Simulation summary

Within RPBE at r²SCAN's lattice, a tin-on-silicon substitution complexed with a carbon-on-silicon substitution (Sn_Si–C_Si) in α-quartz silica (P3_221, no. 154) (charge +1, C1 symmetry, local vibrational mode: the highest of 2) (remark: its lab check passed, but had no case like this) is found to have a harmonic frequency of 1482 cm-1.
Within rev-vdW-DF2, the band of the scissor of PH2 bonded to Si (one mode per cell) at the reacting site after the step PH3(g) → PH2* + H* (at two neighbouring top atoms (bare Si and bare Si)) on Si(111) covered with hydrogen except at the reacting site (1.2 nm² surface cell) (remark: the product may have lower forms) is found to have a harmonic vibrational frequency of 1044 cm-1.